Crystal, Case, Method, Remark, Result
amorphous gallium-zinc oxide (1:1 Ga:Zn), "interstitial H (charge 0; as H on metal; nearest metals Zn at 1.8 Å, Ga at 2.6 Å, Ga at 2.7 Å, Ga at 2.8 Å and Ga at 2.9 Å)", r²SCAN, not checked against measurements; a learned potential made the glass; this form is never the stable one in HSE06, "square root of the second central moment of the full EPR spectrum due to In, Ga and H hyperfine interactions 19.4 mT; standard deviation of the full EPR spectrum due to In, Ga and H hyperfine splittings excluding the largest-contributing nucleus 1.9 mT; fractional spin participation ratio in a supercell of approximately 160 atoms 0.031"
a-InGaZnO4 at a low density of 5.24 g/cm³, "O vacancy (charge +1; the missing O was bonded to 1 Ga and 2 Zn; nearest metals Ga at 1.5 Å, Zn at 1.8 Å, Zn at 2.1 Å, Zn at 3.4 Å and Ga at 3.6 Å)", r²SCAN, not checked against measurements; a learned potential made the glass; this form is never the stable one in HSE06, "square root of the second central moment of the full EPR spectrum due to In, Ga and H hyperfine interactions 40.1 mT; standard deviation of the full EPR spectrum due to In, Ga and H hyperfine splittings excluding the largest-contributing nucleus 15.5 mT; fractional spin participation ratio in a supercell of approximately 170 atoms 0.047"
amorphous gallium-zinc oxide (5:1 Ga:Zn), "O vacancy holding two H (charge +1; as H2; the missing O was bonded to 3 Ga; nearest metals Ga at 1.7 Å, Ga at 2.6 Å, Ga at 2.8 Å, Ga at 2.9 Å and Ga at 3.4 Å)", HSE06 on r2SCAN geometries, not checked against measurements; a learned potential made the glass; this form is never the stable one in HSE06, "square root of the second central moment of the full EPR spectrum due to In, Ga and H hyperfine interactions 165.1 mT; standard deviation of the full EPR spectrum due to In, Ga and H hyperfine splittings excluding the largest-contributing nucleus 3.9 mT; fractional spin participation ratio in a supercell of approximately 170 atoms 0.017"
amorphous In-Zn oxide (In:Zn = 1:1), "interstitial H (charge 0; as H on metal; nearest metals Zn at 1.6 Å, Zn at 1.9 Å, In at 2.4 Å, Zn at 3.1 Å and Zn at 3.2 Å)", HSE06 on r2SCAN geometries, not checked against measurements; a learned potential made the glass; the structure isn't a minimum in HSE06; this form is never the stable one in HSE06, "square root of the second central moment of the full EPR spectrum due to In, Ga and H hyperfine interactions 17.5 mT; standard deviation of the full EPR spectrum due to In, Ga and H hyperfine splittings excluding the largest-contributing nucleus 13.7 mT; fractional spin participation ratio in a supercell of approximately 160 atoms 0.056"
"In-Ga-Zn oxide (amorphous, 3:2:1 metal atomic ratio)", "O vacancy (charge +1; the missing O was bonded to 2 In and 2 Ga; nearest metals In at 2.1 Å, Ga at 2.3 Å, In at 2.3 Å, Ga at 2.4 Å and In at 3.0 Å)", LAK on r2SCAN geometries, not checked against measurements; a learned potential made the glass; it may ionize in a larger cell; this form is never the stable one in HSE06, "square root of the second central moment of the full EPR spectrum due to In, Ga and H hyperfine interactions 380.2 mT; standard deviation of the full EPR spectrum due to In, Ga and H hyperfine splittings excluding the largest-contributing nucleus 43.5 mT; fractional spin participation ratio in a supercell of approximately 170 atoms 0.062"
"In-Ga-Zn oxide (amorphous, 5:1:6 metal atomic ratio)", "O vacancy holding one H (charge 0; as H on metal; the missing O was bonded to 2 In and 2 Zn; nearest metals Zn at 1.9 Å, Zn at 2.1 Å, In at 2.1 Å, In at 2.3 Å and In at 3.7 Å)", LAK on r2SCAN geometries, not checked against measurements; a learned potential made the glass; this form is never the stable one in HSE06, "square root of the second central moment of the full EPR spectrum due to In, Ga and H hyperfine interactions 229.0 mT; standard deviation of the full EPR spectrum due to In, Ga and H hyperfine splittings excluding the largest-contributing nucleus 122.2 mT; fractional spin participation ratio in a supercell of approximately 160 atoms 0.068"
glassy Ga2O3, "O vacancy (charge +1; the missing O was bonded to 3 Ga; nearest metals Ga at 1.7 Å, Ga at 1.9 Å, Ga at 2.5 Å, Ga at 3.0 Å and Ga at 3.5 Å)", r²SCAN, not checked against measurements; a learned potential made the glass; this form is never the stable one in HSE06, "square root of the second central moment of the full EPR spectrum due to In, Ga and H hyperfine interactions 61.2 mT; standard deviation of the full EPR spectrum due to In, Ga and H hyperfine splittings excluding the largest-contributing nucleus 25.8 mT; fractional spin participation ratio in a supercell of approximately 180 atoms 0.043"
amorphous gallium-zinc oxide (1:5 Ga:Zn), "O vacancy holding one H (charge 0; as H on metal; the missing O was bonded to 2 Ga and 1 Zn; nearest metals Ga at 1.9 Å, Ga at 2.0 Å, Ga at 2.5 Å, Zn at 2.5 Å and Zn at 3.1 Å)", HSE06 on r2SCAN geometries, not checked against measurements; a learned potential made the glass; this form is never the stable one in HSE06, "square root of the second central moment of the full EPR spectrum due to In, Ga and H hyperfine interactions 74.6 mT; standard deviation of the full EPR spectrum due to In, Ga and H hyperfine splittings excluding the largest-contributing nucleus 1.9 mT; fractional spin participation ratio in a supercell of approximately 150 atoms 0.042"
"In-Ga-Zn oxide (amorphous, 1:1:4 metal atomic ratio)", "O vacancy (charge +1; the missing O was bonded to 1 Ga and 2 Zn; nearest metals Ga at 1.8 Å, Zn at 2.0 Å, Zn at 2.3 Å, Zn at 3.1 Å and Zn at 3.1 Å)", r²SCAN, not checked against measurements; a learned potential made the glass; this form is never the stable one in HSE06, "square root of the second central moment of the full EPR spectrum due to In, Ga and H hyperfine interactions 79.4 mT; standard deviation of the full EPR spectrum due to In, Ga and H hyperfine splittings excluding the largest-contributing nucleus 14.3 mT; fractional spin participation ratio in a supercell of approximately 160 atoms 0.045"
amorphous In-Ga-Zn oxide (In:Ga:Zn = 3:1:1), "O vacancy (charge +1; the missing O was bonded to 2 In and 1 Ga; nearest metals Ga at 1.8 Å, In at 2.0 Å, In at 2.9 Å, In at 3.3 Å and Zn at 3.3 Å)", HSE06 on r2SCAN geometries, not checked against measurements; a learned potential made the glass; this form is never the stable one in HSE06, "square root of the second central moment of the full EPR spectrum due to In, Ga and H hyperfine interactions 229.6 mT; standard deviation of the full EPR spectrum due to In, Ga and H hyperfine splittings excluding the largest-contributing nucleus 45.8 mT; fractional spin participation ratio in a supercell of approximately 170 atoms 0.048"
amorphous In-Ga-Zn oxide (In:Ga:Zn = 2:1:3), "O vacancy (charge +1; the missing O was bonded to 2 In and 2 Zn; nearest metals Zn at 2.0 Å, In at 2.1 Å, In at 2.4 Å, Zn at 2.8 Å and In at 3.4 Å)", LAK on r2SCAN geometries, not checked against measurements; a learned potential made the glass; it may ionize in a larger cell; this form is never the stable one in HSE06, "square root of the second central moment of the full EPR spectrum due to In, Ga and H hyperfine interactions 420.5 mT; standard deviation of the full EPR spectrum due to In, Ga and H hyperfine splittings excluding the largest-contributing nucleus 21.4 mT; fractional spin participation ratio in a supercell of approximately 160 atoms 0.047"
"In-Ga-Zn oxide (amorphous, 1:3:6 metal atomic ratio)", "O vacancy holding one H (charge 0; as H on metal; the missing O was bonded to 1 Ga and 3 Zn; nearest metals Ga at 1.8 Å, Zn at 2.0 Å, Zn at 2.0 Å, Zn at 2.6 Å and In at 3.3 Å)", LAK on r2SCAN geometries, not checked against measurements; a learned potential made the glass; this form is never the stable one in HSE06, "square root of the second central moment of the full EPR spectrum due to In, Ga and H hyperfine interactions 91.2 mT; standard deviation of the full EPR spectrum due to In, Ga and H hyperfine splittings excluding the largest-contributing nucleus 5.6 mT; fractional spin participation ratio in a supercell of approximately 150 atoms 0.042"
"In-Ga-Zn oxide (amorphous, 1:4:1 metal atomic ratio)", "O vacancy (charge +1; the missing O was bonded to 3 In and 1 Ga; nearest metals Ga at 1.9 Å, In at 2.3 Å, In at 2.6 Å, In at 2.6 Å and Ga at 3.2 Å)", r²SCAN, not checked against measurements; a learned potential made the glass; this form is never the stable one in HSE06, "square root of the second central moment of the full EPR spectrum due to In, Ga and H hyperfine interactions 101.3 mT; standard deviation of the full EPR spectrum due to In, Ga and H hyperfine splittings excluding the largest-contributing nucleus 63.9 mT; fractional spin participation ratio in a supercell of approximately 170 atoms 0.063"
amorphous indium-zinc oxide (1:5 In:Zn), "interstitial H (charge 0; as H on metal; nearest metals Zn at 1.8 Å, In at 2.0 Å, Zn at 2.8 Å, Zn at 2.9 Å and Zn at 3.0 Å)", r²SCAN, not checked against measurements; a learned potential made the glass; the structure isn't a minimum in HSE06; this form is never the stable one in HSE06, "square root of the second central moment of the full EPR spectrum due to In, Ga and H hyperfine interactions 26.6 mT; standard deviation of the full EPR spectrum due to In, Ga and H hyperfine splittings excluding the largest-contributing nucleus 15.6 mT; fractional spin participation ratio in a supercell of approximately 150 atoms 0.051"
amorphous indium-gallium oxide (1:1 In:Ga), "O vacancy (charge +1; the missing O was bonded to 1 In and 2 Ga; nearest metals Ga at 1.7 Å, Ga at 1.7 Å, In at 2.6 Å, In at 3.6 Å and In at 3.9 Å)", LAK on r2SCAN geometries, not checked against measurements; a learned potential made the glass; this form is never the stable one in HSE06, "square root of the second central moment of the full EPR spectrum due to In, Ga and H hyperfine interactions 61.5 mT; standard deviation of the full EPR spectrum due to In, Ga and H hyperfine splittings excluding the largest-contributing nucleus 27.7 mT; fractional spin participation ratio in a supercell of approximately 180 atoms 0.043"
amorphous In-Ga-Zn oxide (In:Ga:Zn = 1:3:2), "O vacancy (charge +1; the missing O was bonded to 1 In and 2 Ga; nearest metals Ga at 1.8 Å, Ga at 1.8 Å, In at 2.5 Å, Ga at 3.0 Å and Zn at 3.2 Å)", LAK on r2SCAN geometries, not checked against measurements; a learned potential made the glass; this form is never the stable one in HSE06, "square root of the second central moment of the full EPR spectrum due to In, Ga and H hyperfine interactions 46.6 mT; standard deviation of the full EPR spectrum due to In, Ga and H hyperfine splittings excluding the largest-contributing nucleus 25.7 mT; fractional spin participation ratio in a supercell of approximately 170 atoms 0.048"
amorphous In-Ga oxide (In:Ga = 1:5), "O vacancy holding two H (charge +1; as two H on metals; the missing O was bonded to 1 In and 3 Ga; nearest metals Ga at 2.1 Å, Ga at 2.3 Å, In at 2.3 Å, Ga at 2.9 Å and In at 3.6 Å)", LAK on r2SCAN geometries, not checked against measurements; a learned potential made the glass; the structure isn't a minimum in HSE06; this form is never the stable one in HSE06, "square root of the second central moment of the full EPR spectrum due to In, Ga and H hyperfine interactions 23.1 mT; standard deviation of the full EPR spectrum due to In, Ga and H hyperfine splittings excluding the largest-contributing nucleus 8.6 mT; fractional spin participation ratio in a supercell of approximately 180 atoms 0.020"
amorphous gallium-zinc oxide (1:2 Ga:Zn), "O vacancy (charge +1; the missing O was bonded to 4 Zn; nearest metals Zn at 1.7 Å, Zn at 1.7 Å, Zn at 2.2 Å, Zn at 3.2 Å and Zn at 3.3 Å)", LAK on r2SCAN geometries, not checked against measurements; a learned potential made the glass; the structure isn't a minimum in HSE06; this form is never the stable one in HSE06, "square root of the second central moment of the full EPR spectrum due to In, Ga and H hyperfine interactions 2.0 mT; standard deviation of the full EPR spectrum due to In, Ga and H hyperfine splittings excluding the largest-contributing nucleus 1.0 mT; fractional spin participation ratio in a supercell of approximately 160 atoms 0.052"
"In-Ga-Zn oxide (amorphous, 2:3:1 metal atomic ratio)", "O vacancy holding two H (charge +1; as H2; the missing O was bonded to 1 In, 2 Ga and 1 Zn; nearest metals Ga at 2.1 Å, Ga at 2.3 Å, In at 2.4 Å, Zn at 2.8 Å and Ga at 3.4 Å)", r²SCAN, not checked against measurements; a learned potential made the glass; this form is never the stable one in HSE06, "square root of the second central moment of the full EPR spectrum due to In, Ga and H hyperfine interactions 110.2 mT; standard deviation of the full EPR spectrum due to In, Ga and H hyperfine splittings excluding the largest-contributing nucleus 52.8 mT; fractional spin participation ratio in a supercell of approximately 170 atoms 0.034"
amorphous In-Ga-Zn oxide (In:Ga:Zn = 1:2:1), "O vacancy (charge +1; the missing O was bonded to 1 Ga and 3 Zn; nearest metals Zn at 1.8 Å, Zn at 1.8 Å, Zn at 2.1 Å, Ga at 2.7 Å and In at 3.5 Å)", r²SCAN, not checked against measurements; a learned potential made the glass; it may ionize in a larger cell; this form is never the stable one in HSE06, "square root of the second central moment of the full EPR spectrum due to In, Ga and H hyperfine interactions 24.6 mT; standard deviation of the full EPR spectrum due to In, Ga and H hyperfine splittings excluding the largest-contributing nucleus 19.4 mT; fractional spin participation ratio in a supercell of approximately 170 atoms 0.069"
"In-Ga-Zn oxide (amorphous, 3:1:2 metal atomic ratio)", "interstitial H (charge 0; as H on metal; nearest metals In at 2.4 Å, Zn at 2.7 Å, Zn at 2.8 Å, Zn at 3.0 Å and In at 3.1 Å)", LAK on r2SCAN geometries, not checked against measurements; a learned potential made the glass; the structure isn't a minimum in HSE06; this form is never the stable one in HSE06, "square root of the second central moment of the full EPR spectrum due to In, Ga and H hyperfine interactions 30.7 mT; standard deviation of the full EPR spectrum due to In, Ga and H hyperfine splittings excluding the largest-contributing nucleus 20.2 mT; fractional spin participation ratio in a supercell of approximately 170 atoms 0.018"
amorphous In-Ga-Zn oxide (In:Ga:Zn = 10:1:1), "O vacancy holding one H (charge 0; as H on metal; the missing O was bonded to 3 In; nearest metals In at 2.1 Å, In at 2.1 Å, In at 3.1 Å, In at 3.7 Å and Ga at 3.7 Å)", LAK on r2SCAN geometries, not checked against measurements; a learned potential made the glass; it may ionize in a larger cell; this form is never the stable one in HSE06, "square root of the second central moment of the full EPR spectrum due to In, Ga and H hyperfine interactions 549.5 mT; standard deviation of the full EPR spectrum due to In, Ga and H hyperfine splittings excluding the largest-contributing nucleus 48.0 mT; fractional spin participation ratio in a supercell of approximately 180 atoms 0.039"
amorphous indium-gallium oxide (1:2 In:Ga), "O vacancy (charge +1; the missing O was bonded to 1 In and 2 Ga; nearest metals Ga at 1.8 Å, Ga at 2.0 Å, In at 2.3 Å, In at 3.3 Å and Ga at 3.5 Å)", r²SCAN, not checked against measurements; a learned potential made the glass; it may ionize in a larger cell; this form is never the stable one in HSE06, "square root of the second central moment of the full EPR spectrum due to In, Ga and H hyperfine interactions 104.4 mT; standard deviation of the full EPR spectrum due to In, Ga and H hyperfine splittings excluding the largest-contributing nucleus 36.8 mT; fractional spin participation ratio in a supercell of approximately 180 atoms 0.037"
"In-Ga-Zn oxide (amorphous, 1:1:2 metal atomic ratio)", "O vacancy (charge +1; the missing O was bonded to 1 In and 2 Ga; nearest metals Ga at 1.8 Å, In at 2.3 Å, Ga at 3.0 Å, Zn at 3.1 Å and Ga at 3.4 Å)", HSE06 on r2SCAN geometries, not checked against measurements; a learned potential made the glass; it may ionize in a larger cell; this form is never the stable one in HSE06, "square root of the second central moment of the full EPR spectrum due to In, Ga and H hyperfine interactions 137.2 mT; standard deviation of the full EPR spectrum due to In, Ga and H hyperfine splittings excluding the largest-contributing nucleus 60.6 mT; fractional spin participation ratio in a supercell of approximately 160 atoms 0.054"